Crystal  Space group  Theory  Result
Pd2AuAl3  P4/mmm  r2SCAN  reflectance (450 nm) 56 %; reflectance (550 nm) 53 %; reflectance (633 nm) 51 %; reflectance (650 nm) 51 %
Ho2Ru2O7  Fd-3m  r2SCAN  field gradient Vzz (Ru) -15.3 ×10²¹ V/m²; field gradient's asymmetry (Ru) 0.04; quadrupole coupling size (Ru) 171 MHz; highest NQR line (Ru) 51.2 MHz
Ca4GeP4  P42/nmc  r2SCAN  electrons per atom (filled shells, Ge 4s) 1.2; band centre from the valence band top (filled shells, Ge 4s) -10.19 eV; electrons per atom (filled shells, Ge 4p) 2.6; electrons per atom (filled shells, P 3p) 4.6; band centre from the valence band top (filled shells, P 3p) -1.75 eV
Ca3Ni2Cu2Sb4  P-3m1  r2SCAN  states at Fermi level with spin-orbit coupling 0.47 per eV per atom
Ba2NiOsO6  P-3m1  r2SCAN+U  states at Fermi level with spin-orbit coupling 0.37 per eV per atom
CuInHfS4  Imma  r2SCAN  field gradient Vzz (Cu) -1.66 ×10²¹ V/m²; field gradient's asymmetry (Cu) 0.80; quadrupole coupling size (Cu) 8.86 MHz; highest NQR line (Cu) 4.88 MHz; field gradient Vzz (In) 7.81 ×10²¹ V/m²; field gradient's asymmetry (In) 0.08
HgAl2S4  I-4  r2SCAN  mean Bader basin volume (Hg) 24.0 Å³; mean Bader basin volume (Al) 5.2 Å³; mean Bader basin volume (S) 31.2 Å³
TlBaScCl6  P-31c  r2SCAN+rVV10  computed least direct gap with spin-orbit coupling 3.64 eV
Ag6Au5Zn  Immm  r2SCAN  plasma frequency 7.72 eV; rms Fermi velocity 12.3 ×10⁵ m/s; resistivity times mean free path 10.5 ×10⁻¹⁶ Ω m²; lowest plasma frequency 7.32 eV; highest plasma frequency 8.18 eV; resistivity times mean free path along best axis 9.60 ×10⁻¹⁶ Ω m²
Ca3Sb4  Fdd2  r2SCAN+rVV10  mean Bader charge (Ca) 1.39 e; mean Bader charge (Sb) -1.05 e
Ta5Ga4  P63/mcm  r2SCAN  formation energy -0.31 eV per atom
Ca6Ag2Al  Immm  r2SCAN  nearest neighbours (Ag–Ag) 2.85 Å; nearest neighbours (Ca–Ag) 3.02 Å; nearest neighbours (Ag–Al) 3.30 Å; nearest neighbours (Ca–Al) 3.33 Å